Computed values

Crystal & Space group & System & Method & Computed band gap [eV] \\
\hline
carbon dioxide (CO$_{2}$) & P4$_{2}$/mnm & under an applied pressure of 1.5 GPa & sX-LDA & 7.96 \\
BaYMn4P4 & P4/mmm & at 1.5 GPa & r²SCAN & 0.00 \\
C$_{20}$H$_{8}$S$_{2}$ & P2$_{1}$/c & - & LDA & 1.88 \\
CaPbTl2Se2I2 & R3m & - & PBE0 & 2.24 \\
Ti$_{2}$CrCN$_{2}$ & Fmm2 & under an applied pressure of 12 GPa & HSE & 0.00 \\
1T-vanadium(IV) telluride & P$\bar{3}$m1 & ε_[0001] = +0.5%, uniaxial & PBEsol+DMFT & 0.00 \\
TiSnS$_{2}$Se$_{2}$ & Cm & ε_[010] = -1.6%, uniaxial & r2SCAN+D3(BJ) & 0.00 \\
C$_{6}$H$_{4}$F$_{8}$N$_{2}$O$_{6}$ & P$\bar{1}$ & +1.6% biaxial strain in (100), no Poisson relaxation & HISS & 7.35 \\